formula, space group, system, theory, result
In5AlN4Sb2, P3m1, -, DFT-r2SCAN, density of states within about 0.4 eV of the Fermi energy 0.222 states/eV per atom
Ru3Pd3Al5Sn, Cmm2, -1% biaxial strain in the (001) plane, DFT-PBEsol, density of states within about 0.4 eV of the Fermi energy 0.271 states/eV per atom; energy relative to the unstrained structure 2.906 meV/atom; average of the two in-plane principal stresses (tension taken as positive) -3.223 GPa
ZrV2WN2, Pmma, -, r2SCAN+SOC, density of states within about 0.4 eV of the Fermi energy 0.481 states/eV per atom
Ba5SrLa2In8, I4/mmm, -, DFT (LDA), density of states within about 0.4 eV of the Fermi energy 0.771 states/eV per atom